First-principles data

At the DFT-HSE06 level, Ni₂SnO₄ (space group Cmmm) shows a mean altermagnetic splitting in HSE06 of 0.070 eV. At the DFT-r2SCAN level, Pd₃B₇O₁₃Br (space group R3) shows a calculated least direct gap of 1.16 eV. At the DFT-r2SCAN level, ZnScO2 (space group Immm) shows a volume of 17 Å³ per atom. At the DFT-r2SCAN level, HfIr₃B₂ (space group P6/mmm) shows a bulk modulus of 298 GPa. According to r2SCAN+rVV10, PmP₂O₆Br (space group P2₁) has an energy of formation of -2.6 eV per atom. According to DFT-r2SCAN, Ba₃Ni₃As₄ (space group C2/m) (NSP calculation) has a volume of 25 Å³ per atom. According to r2SCAN+U, V3MoO6 (space group Ia-3) has a shear modulus of 79 GPa and a Young's modulus of 212 GPa. At the r2SCAN+rVV10 level, CoGa₂Se₃ (space group P2₁/m) shows a largest atomic moment of 2.26 μB, a magnetisation of 0.00 T and a lead of parallel spins over the best other order of -105 meV per magnetic atom.